Simulation summary

1. the aqueous cleavage of the Si-N bond of SiF3-N(SiH3)2 (a cluster model of silicon nitride) by OH⁻, 1 further explicit water, etchant at 1 mol/L, associative path: ωB97M-V/C-PCM//B3LYP-D4 (remark: this method missed its lab check; the change with temperature is unreliable; with so few waters the barrier may be far off; ωB97M-V's Si-N barriers are far below those from measured etch rates) log10 of the pseudo-first-order Eyring rate constant per bond in s⁻¹ at 80 °C and 1 mol/L etchant -1.8
2. diamond (C), pair made of magnesium on a lattice site and oxygen on a lattice site, charge state +1, total spin 3/2, point group approx. Cs: r²SCAN on HSE06 geometries (remark: such values missed their lab check; the ground state is unsure; not corrected for spin contamination; D's sign means little) ZFS parameter D (spin-spin only) -782 MHz, magnitude of the zero-field splitting parameter E (spin-spin contribution only) 222 MHz
3. a-InGaZnO₄ (cooled at 270 K/ps) with interstitial O, average over sites: DD-PBE0 (remark: a learned potential made the glass; not checked against measurements; it may sooner change its charge at most sites; a lower hop is often missed) lowest single-hop barrier (charge 0, the O-O bond passes to another pair of O) 1.51 eV
4. breakdown of CH₃OH* into CH₃* and OH* on an Mo(321) surface carrying a preadsorbed Br layer of 6.3 atoms per nm², surface cell area 1.11 nm²: harmonic transition-state theory on rev-vdW-DF2 (remark: this method missed its lab check on clean surfaces' barriers; a structure isn't fully relaxed; the layer rearranges into a higher form than its reference, and a lower one may exist; a lower path, on which other bonds change too, may exist; any barrier to entering the layer is left out) log10 of the reactive sticking probability at 300 °C, assuming no blocking by the layer -3.8
5. AlN, antisite aluminum on the nitrogen sublattice, charge +4, atom: N with 5 Al at 1.93 to 2.07 Å, 2.1 Å from the defect: PBEsol ΔSCF on r²SCAN geometries (remark: such values missed their lab check; metastable, as the same atoms form a lower defect) N 1s binding energy shift with respect to the pristine bulk 2.57 eV
6. In-Zn-O in the amorphous phase (In:Zn at. ratio 2:1), O atom (bonded to 2 In and 1 Zn; 3.17 Å from the defect) at interstitial H (charge -1; as H on metal; nearest metals Zn at 1.7 Å, In at 2.1 Å, In at 3.0 Å, Zn at 3.3 Å and In at 3.9 Å): r2SCAN meta-GGA (remark: not checked against measurements; a learned potential made the glass; usually not the lowest form at this charge; without the cell's charged background, about 0.2 eV higher per unit of positive charge; with the core hole its sign may differ) initial-state ΔBE(O 1s) vs. the O mean in the defect-free film -0.09 eV, change in the atom's initial-state O 1s binding energy on introducing the defect 0.01 eV
7. zircon-type ZrSiO₄, aluminum incorporated on the silicon sublattice, charge 0, spin 1/2, about Cs symmetry, nucleus: Al with 4 O at 1.70 to 1.82 Å, part of the defect, 1.82 Å from the atom with the most spin: DD-PBE0 on HSE06 geometries (remark: a lower, rearranged state exists; the isotropic part lacks core polarization) isotropic component of the aluminum-27 hyperfine interaction -21.7 MHz, ²⁷Al dipolar hyperfine coupling b (A∥ = a_iso + 2b) 1.46 MHz
8. unsupported (010) thin film of β-phase (C2/m) Ga₂O₃ with a thickness of 10 cation layers, top and bottom surfaces each with 2 H₂O added per 69 Å², Miller indices of the 12.2 × 3.0 × 5.8 Å cell: r²SCAN on r²SCAN+rVV10 geometries (remark: not checked against measurements; sensitive to the arrangement of H) absolute vacuum-level difference between the two surfaces 1.25 eV
9. S on Si's site with added H near the interface of Si4O5N2 on Si(001), 2.9 Å into the Si from interface 1: HSE06 hybrid DFT (remark: one site in one model; one charge is only metastable; this method missed its lab check) Fermi energy relative to the Si VBM at which charge states 0 and -1 are equally stable 1.44 eV
10. clean m-HfO₂(001), O atom (bonded to C; 3.0 Å above the adsorbate-free surface's top heavy atom; one of 3 alike) of intact adsorbed Mo(CO)6, at a coverage of 0.95/nm²: r²SCAN on r²SCAN+rVV10 geometries (remark: the surface is metastable, as it has a lower form; a bond of the surface opens) ground-state QTAIM charge of O -1.13 e, O Bader charge (core-hole state, incl. hole charge) -0.68 e, Bader electrons gained by the adsorbate upon core-hole creation (overestimates the charge transfer) 0.15, range of initial-state O 1s core-level shifts among like atoms (max − min) 0.13 eV
11. hexagonal La₂O₃ [P-3m1], carbon incorporated on the oxygen sublattice, spin state with total moment 0 μB for defect charge +4 and 1 μB for defect charge +3, metastable form of the defect at charge +4: r2SCAN meta-GGA (remark: one charge is never the lowest (negative U)) ΔQ (+4/+3) 3.32 amu^½ Å, largest atomic displacement between the +4 and +3 charge states 0.15 angstrom
12. amorphous indium silicon oxide (In:Si = 14:1 in atomic ratio) with interstitial hydrogen, mean across samples: DD-PBE0 (remark: a learned potential made the glass; the activation energy is too high, to judge by measurements on In-Ga-Zn oxides) long-range Em from the lowest-energy site in the +1 charge state 1.29 eV
13. MgO, pair made of lithium incorporated on the magnesium sublattice and a magnesium vacancy, charge -1, spin 1, about C2v symmetry, nucleus: Li with 6 O at 2.08 to 2.24 Å, part of the defect, 2.22 Å from the atom with the most spin: PBEsol on HSE06 geometries a_iso(⁷Li) -1.43 MHz, lithium-7 axial hyperfine parameter (A∥ − a_iso)/2 -0.76 MHz, ⁷Li quadrupole coupling constant (QCC) -0.01 MHz, Voronoi spin population of the atom -0.006 electrons
14. a-InGaZnO (In:Ga:Zn = 4:2:3), In atom (neighbours O at 2.07, 2.12, 2.19, 2.26 and 2.37 Å; H at 2.06 Å; nearest metal Ga at 3.16 Å; 2.06 Å from the defect) at an O vacancy with one H 2.8 Å away (charge 0; as H on metal; the missing O was bonded to 2 In and 1 Ga; the metals nearest to the vacant site are Ga at 1.8 Å, Ga at 2.3 Å, In at 2.4 Å, Zn at 2.5 Å and In at 2.9 Å): r2SCAN meta-GGA (remark: not checked against measurements; a learned potential made the glass; it may ionize in a larger cell; this method's Ga and In couplings were 30 to 70% too small in two measured radicals; the isotropic part lacks core polarization; this form is never the stable one in HSE06) A_iso(¹¹⁵In) 124 MHz, ¹¹⁵In hyperfine interaction along the principal axis of weakest coupling 112 MHz, principal ¹¹⁵In hyperfine coupling constant of intermediate magnitude 115 MHz, principal hyperfine parameter Aii of ¹¹⁵In (largest in magnitude) 144 MHz
15. rearranged form of fluorinated α-Al2O3(1-102), with terminal F and bridging F, after adsorbing 6.6 HF per nm², 1.22 nm² surface cell: r²SCAN+rVV10 (remark: a rebuilt layer, which a real surface needn't reach) mean Bader charge before modification of surface O bonded to 1 H of the added atoms -1.71 e, mean Bader charge of surface O bonded to 1 added H, after modification -1.50 e, initial mean bond distance to back-bonded Al neighbours, intact bonds, for surface O that takes up 1 added H 1.767 angstrom, avg. O-Al back bond length, modified surface, intact bonds, surface O with 1 added H 1.917 angstrom
16. a-InGaZnO (In:Ga:Zn = 3:2:1), H atom (of a hydroxyl; nearest O at 0.982 and 1.95 Å; its O has In at 2.11 Å (which has 5 O), Ga at 2.15 Å (5 O), In at 2.33 Å (6 O)) at interstitial H (charge -1; as a hydroxyl; nearest metals Ga at 2.4 Å, Ga at 2.5 Å, In at 2.6 Å, In at 2.9 Å and Ga at 3.3 Å): r2SCAN meta-GGA (remark: such values missed their lab check, which had only other elements; a learned potential made the glass; metals trap two of the electrons, and in HSE06 such forms are almost never as stable as charge +1) NQCC C_Q for ²H 0.242 MHz, asymmetry parameter η of the electric field gradient tensor 0.03